Calculated properties

Task: estimate the r2SCAN+rVV10 result for C₁₀H₁₄Cl₄CoN₄ (space group C2/c).
Answer: total magnetic moment per atom 0.09 μB per atom

Q: What does HSE06 give for pyrite-type ZnO₂ (210) (top layer a half-occupied layer of O, then a half-occupied layer of Zn, a half-occupied layer of O, a half-occupied layer of O, a half-occupied layer of Zn, a half-occupied layer of O and O, from the bulk band edges)?
A: The IP is 6.46 eV.

Task: estimate the HSE06 result for Se on Bi's site in Bi4Se3S3 (space group Pmc21) (site 2b at 0.5 0.21 0.65) (remark: further charges may be stable).
Answer: (+/-) defect level above the top of the valence band 1.12 eV and (+/-) defect level below the bottom of the conduction band 0.57 eV

Task: estimate the r²SCAN result for C15 Ir₂Zr (331) (top layer a half-occupied layer of Ir, then Zr).
Answer: displacement of surface iridium atoms away from the middle of the slab -0.31 Å

Q: What does r²SCAN give for SnIn₃Ag₄Ba₂ (001) (space group P4̄m2) (top layer a half-occupied layer of Ba, then Ag)?
A: The electron work function is 1.75 eV.

Task: estimate the r²SCAN result for bcc Na (100) (top layer a half-occupied layer of Na, then Na).
Answer: azimuthally averaged tensile surface stress 0.2 N/m

Task: estimate the r²SCAN result for CrKP₂S₇ (101̄) (space group C2) (top layer S, then S, P, S, KCrS₃, S and P).
Answer: E − E_VBM of occupied surface states 0.21 eV and azimuthally averaged tensile surface stress 0.0 N/m

Q: What does HSE06 give for a Bi antisite on the Al site in Bi2Al4O9 (space group #55) (site 4e at 0 0 0.26) (remark: further charges may be stable)?
A: The (2+/0) defect level above the top of the valence band is 1.96 eV, the (2+/0) defect level below the bottom of the conduction band is 2.14 eV, the acceptor ionization energy (0/-) is 3.36 eV, the (0/-) defect level below the bottom of the conduction band is 0.73 eV, the (-/2-) defect level above the top of the valence band is 3.86 eV and the (-/2-) defect level below the bottom of the conduction band is 0.24 eV.